Computed values

PET-OMat-S (machine-learned potential) gives the v_{Ru}⁰ defect in FeNbPtRu in Pmmm (32 atoms per supercell, pure elements as reference) a formation energy of 1.81 eV.

GGA-PBEsol gives the v_{H}⁰ defect (site 2 of 2) in BrCs5H4 in C2/m (periodic cell with 30 atoms) a net magnetic moment of the simulation cell (spin only) of 1 μB and a maximum spin magnetic moment on a single atom of 0.025 μB.

r2SCAN meta-GGA gives TaMnCo2 in Fm-3m a lattice parameter a of 5.949 Å, a volumetric mass density of 11.16 g/cm³, an average nearest-neighbor distance ⟨d_NN⟩ of 2.576 Å and a minimum distance between any two atoms of 2.576 Å.

r2SCAN meta-GGA gives the C_{i}⁰ defect in Al2C2HfZr3 in P3m1 (periodic cell with 32 atoms) a maximum displacement of a host atom from its unrelaxed position of 0.132 Å.

HSE06 hybrid DFT predicts that the Fe_{Pt} defect (next to 1 S, 1 Se and 4 Te) in Pt4SSe4Te3 in P1 (sublattice concentration 1/8) has a DOS within ~0.4 eV of E_F of 0.158 states/eV per atom, an electron spin polarization in an energy window around E_F of 1.70 %, a net magnetic moment of the simulation cell (spin only) of 0.943 μB and a maximum spin magnetic moment on a single atom of 1.575 μB.

rVV10 gives the (001) FePt2 surface in I4/mmm (slab thickness = 11.3 Å) (remark: doubtful: it includes the strain energy of another functional's geometry) a specific surface energy of 1.63 J m-2.

r2SCAN meta-GGA gives the (001) surface of Au2Ga5 in C2/c (9.8 Å film) a specific surface energy of 0.49 J m-2.

r2SCAN meta-GGA predicts that the (100) SnZr2 surface in P4/nmm (slab thickness = 8.1 Å) has a WF of 3.77 eV.

HSE06 hybrid DFT gives the (010) MgSeTe3Zn3 surface in Cm (slab thickness = 4.3 Å) a specific surface energy of 0.21 J m-2.

r2SCAN meta-GGA gives the v_{Hf}⁰ defect in Ag3HfNaS4 in P-43m (periodic cell with 36 atoms) a mean radial shift ⟨Δr⟩ of the defect's first neighbours (negative if inward) of 0.054 Å and a maximum displacement of a host atom from its unrelaxed position of 0.250 Å.

r2SCAN meta-GGA gives the (100) surface of SrO3 in Aea2 (11.7 Å film) an electron affinity χ of 1.45 eV.

GGA-PBEsol gives Ba3Fe2O9Ti in P-3m1 a maximum spin magnetic moment on a single atom of 3.423 μB.

HSE03 gives the (001) GeMnSc surface in P4/nmm (slab thickness = 13.4 Å) a total magnetic moment per atom of 1.25 Bohr magnetons per atom.

HISS gives the (101) Ge2Ni2Sr surface in I4/mmm (slab thickness = 3.8 Å) (remark: doubtful) a DOS within ~0.2 eV of E_F of 0.264 states/eV per atom.

r2SCAN meta-GGA gives NaO5PTe in P-1 a m_e* of 1.27 m_e.

DFT-LDA predicts that the (100) Ba5SSe4 surface in Immm (slab thickness = 9.2 Å) (remark: doubtful: it includes the strain energy of another functional's geometry) has a specific surface energy of 0.71 J m-2.